crystal	case	functional	remark	result
bare tetragonal SrTiO3(001), TiO2-ended	ordered monolayer of the thiol C4H10S (R-SH → RS* + H*, R = butyl, H* on a surface anion)	rev-vdW-DF2	not checked against measurements; a small difference, which magnifies errors; at one density or more, protons moved, so the layer isn't quite the equation's product	reaction energy per added molecule (on going from 3.30 to 4.95 per nm², negative if favourable) -1.4 eV
(Li, Sc)-codoped w-ZnO with Li on 16.7% and Sc on 16.7% of cation sites	zero stress, single Zn32Li8Sc8O48 SQS, lowest-energy unconstrained switching path found, 48 f.u. reversed	HSE06 on r²SCAN+rVV10 geometries	not checked against measurements	switching barrier 30.0 meV per formula unit